Calculated properties

Task: estimate the DFT-PBEsol result for AcHgO6I in P312 (+3% equibiaxial strain in (0001), other strain components zero) (remark: doubtful).
Answer: average high-frequency dielectric constant 4.358 and n_∞ (orientational average) 2.087